DFT-PBEsol predicts that the intermetallic ScHfCoZn(110) surface [P4mm, no. 99] (9.0 Å thick film) has a magnetic moment of 0.00 μ_B/atom. DFT-r2SCAN gives Mn2Ag2AlS6 (manganese silver aluminum sulfide) [C2/m, no. 12] a magnetic moment of 0.63 μ_B/atom.